Simulation summary

| Crystal | System | Functional | Remark | ¹⁷O NMR quadrupolar coupling parameter C_Q [MHz] | Electric-field-gradient (EFG) asymmetry η |
|---|---|---|---|---|---|
| a-InGaZnO4 | O atom (bonded to 1 In, 1 Ga and 1 Zn; 3.20 Å from the defect) at an O vacancy holding one H (charge +1; as H on metal; the missing O was bonded to 2 Ga and 1 Zn; nearest metals Ga at 1.8 Å, Zn at 2.0 Å, Ga at 2.8 Å, Zn at 3.2 Å and In at 3.3 Å) | r²SCAN | such values missed their lab check; a learned potential made the glass | 4.35 | 0.72 |